When Ge3NiPt5 (space group Amm2) is calculated with DFT (LDA), the density of states N(E) averaged over approximately E_F ± 0.2 eV is 0.281 states/eV per atom.
We ran hybrid DFT (HSE06) on NbNiPt2 (space group I4/mmm) and found that its density of states N(E) averaged over approximately E_F ± 0.2 eV is 0.332 states/eV per atom, its mean magnitude of the group velocity on the Fermi surface is 6.344 10⁵ m/s, its VRH shear modulus G is 119.6 GPa, its isotropic Young's modulus in the Voigt–Reuss–Hill (VRH) scheme is 312.6 GPa, its elastic modulus C11 is 368.5 GPa and its elastic modulus C12 is 225.2 GPa.
We ran hybrid DFT (HSE06) on Ta2Nb4FeIr (space group Pm) (on the lattice of Ta2V4FeIr) and found that its density of states N(E) averaged over approximately E_F ± 0.2 eV is 0.363 states/eV per atom.
When ZnSb2 (space group P-3m1) (on the lattice of CdSb2) is calculated with TM, the density of states N(E) averaged over approximately E_F ± 0.2 eV is 0.419 states/eV per atom and the mean magnitude of the group velocity on the Fermi surface is 8.995 10⁵ m/s.
We ran rev-vdW-DF2 on Cd5Sc4Zr (space group P4/mmm) and found that its density of states N(E) averaged over approximately E_F ± 0.2 eV is 1.100 states/eV per atom.
When Nb4W2CoNi (space group R-3m) (+2% biaxial strain in the (0001) plane) is calculated with DFT (LDA), the density of states N(E) averaged over approximately E_F ± 0.2 eV is 0.921 states/eV per atom, the spin polarization ratio near the Fermi energy is 13.51 %, the largest on-site spin moment is 0.724 Bohr magnetons, the strain energy per atom is 13.32 meV per atom and the direction-averaged in-plane stress σ_ip (positive for tension) is 6.958 GPa.
We ran DFT (LDA) on FeCo2PtN (space group P4/mmm) (-1% biaxial strain in the (001) plane) and found that its density of states N(E) averaged over approximately E_F ± 0.2 eV is 0.983 states/eV per atom, its spin polarization ratio near the Fermi energy is -40.02 %, its largest on-site spin moment is 2.366 Bohr magnetons, its strain energy per atom is 3.704 meV per atom and its direction-averaged in-plane stress σ_ip (positive for tension) is -5.763 GPa.
We ran optB86b-vdW on H6InMnV (space group P312) and found that its density of states N(E) averaged over approximately E_F ± 0.2 eV is 0.189 states/eV per atom, its spin polarization ratio near the Fermi energy is 77.31 % and its largest on-site spin moment is 1.093 Bohr magnetons.